Simulation summary

Formula	Symmetry	Case	Method	Specific surface energy [J/m²]
SnZnRhRu	F-43m, #216	(110)-oriented surface, film 4.4 angstroms in thickness	r2SCAN+rVV10	2.0